Simulation summary

With r2SCAN, we obtain for Ni5Al6O14 (space group P-1) a mass per unit volume of 4.91 g/cm^3, an energy above the convex hull of competing phases of 48 meV per atom and a cohesive energy (E_coh) of 5.80 eV per atom.
With HSE06, we obtain for LaMgBiO (space group P4/nmm) a magnetic moment of 0.0 μB/atom.